Within DFT-PBEsol, YKSe2 (space group P-3m1) is found to have a formation enthalpy of -1.74 eV atom⁻¹. Within r2SCAN+D3(BJ), LaHO2 (space group P21/m) is found to have a formation enthalpy of -2.81 eV atom⁻¹. NiAl5 (space group P-3m1) was studied in PET-OMat-S (machine-learned potential), where its formation enthalpy equals -0.15 eV atom⁻¹. Cu3AsSe2S2 (space group Cmm2) was studied in DFT-PBEsol, where its formation enthalpy equals -0.18 eV atom⁻¹. Within PBEsol+D3(BJ), the barium aluminum indium oxide Ba2AlIn3O8 (space group P3) is found to have a formation enthalpy of -2.15 eV atom⁻¹. Within optB86b-vdW, Sc2Mn2NiRh3 (space group Fmmm) (remark: doubtful: it includes the strain energy of another functional's geometry) is found to have a formation enthalpy of -0.50 eV atom⁻¹. the magnesium cadmium zinc oxide MgCdZn2O4 (space group I-42m) was studied in DFT-PBEsol, where its formation enthalpy equals -1.63 eV atom⁻¹. the copper indium tungsten oxide CuInW2O8 (space group C2/c) was studied in optB88-vdW (remark: doubtful: it includes the strain energy of another functional's geometry), where its formation enthalpy equals -2.02 eV atom⁻¹. Within PET-OMat-S (machine-learned potential), RhNiSb (space group P4/nmm) is found to have a formation enthalpy of -0.27 eV atom⁻¹. Within RPA@r2SCAN, HfZrN2O (space group I4mm) is found to have a formation enthalpy of -2.22 eV atom⁻¹. Within HSE06+D3(BJ), Sn2Pt2S6TeSe (space group Cm) is found to have a formation enthalpy of -0.53 eV atom⁻¹. Within OFR2, the hafnium tantalum nitride HfTa2N (space group P4/nmm) is found to have a formation enthalpy of -0.95 eV atom⁻¹. the zirconium titanium nitride ZrTiN2 (space group P4/mmm) was studied in hybrid DFT (HSE06) (remark: doubtful: it includes the strain energy of another functional's geometry), where its formation enthalpy equals -1.76 eV atom⁻¹. Within DFT (r2SCAN), Ga4PAsSb2 (space group Pmm2) is found to have a formation enthalpy of -0.31 eV atom⁻¹. Within AM05, NaHgBiBr3Cl3 (space group P1) is found to have a formation enthalpy of -1.03 eV atom⁻¹. Within DFT (LDA), La4Te3SeS2 (space group Pm) (remark: doubtful: it includes the strain energy of another functional's geometry) is found to have a formation enthalpy of -1.65 eV atom⁻¹.